* UPbRb2O6 (Fm-3m, #225): hybrid DFT (HSE06) volume per atom 15 Å³ per atom
* La2W2O9 (P-1): HSE06, with r2SCAN's spin-orbit correction calculated bandgap of the photodiode absorber 4.60 eV
* Pd5Te4 (Pmm2, #25), start: r²SCAN: G0W0@r2SCAN τ_h at 2 eV (G₀W₀) 4.0 fs, inelastic mean free path (IMFP) of 2 eV holes from G₀W₀ 0.6 nm, electron inelastic mean free path λ at 5 eV in the G0W0 approximation 1.4 nm
* In3SnO6 (R3): DFT (r2SCAN) mass per unit volume 7.11 g/cm^3, ΔE vs. competing phases 114 meV atom⁻¹, atomisation energy per atom 4.45 eV per atom, density of states at the Fermi level 0.09 per eV per atom
* (152) TiCuTlS3 surface (Cmcm, #63): DFT (r2SCAN) γ_surf 0.4 J/m^2
* Re2MoTi (Fm-3m, #225): DFT-PBEsol incompressibility 296 GPa
* Lu4Li4K2O9 (C2/m, #12): hybrid DFT (HSE06) ε_∞ 3.24, wavenumber of the lowest optical phonon at the Γ point 43 cm⁻¹, frequency of the highest optical mode at the Γ point (LO–TO splitting included) 717 cm⁻¹
* Ta3IrO9 (P6322, #182): r2SCANh static relative permittivity 36
* ZnSb2 (Pna21, #33), carriers: electrons: a model fitted to full electron-phonon transport (PBEsol, on bands fitted to HSE06's, with spin-orbit coupling) (remark: not converged) highest direction-averaged electron power factor (PF), modelled by a fit to full matrix elements 33 μW/(cm K²)
* TiScLiB6 (P6mm, #183): DFT (r2SCAN) volume per atom 9 Å³ per atom
* Ba3TeO6 (Cc): DFT (r2SCAN) mass per unit volume 6.35 g/cm^3, ΔE vs. competing phases -140 meV atom⁻¹, atomisation energy per atom 5.04 eV per atom
* Al3GaSb4 (P-43m, #215), temperature: 300: Boltzmann equation in r2SCAN+rVV10 average lattice thermal conductivity at 300 K (r2SCAN+rVV10) 40.9 W/(m K), κ_lat along the lowest-conductivity axis (T = 300 K, BTE, r²SCAN) 40.93 W/(m K), κ_ph anisotropy ratio (max/min, 300 K, r2SCAN-BTE) 1.00, average phonon broadening relative to mode frequency at 300 K from the BTE with the r2SCAN functional 0.33 %, relative coherence contribution to the lattice thermal conductivity at 300 K (BTE, r2SCAN) 0.39 %
* HgPt2Te3 (P-3m1), (0001) surface: r2SCAN+rVV10 ionization energy 4.9 eV
* AlGa2Ni3 (P-3m1, #164): DFT (r2SCAN) formation energy -0.5 eV per atom
* CuRhO2 (P63/mmc), (10-10) surface: r2SCAN+U ionization energy 5.2 eV
* Ga5Be2Ti8Hf12Sb9 (P-62m, #189): DFT-PBEsol formation energy -0.6 eV per atom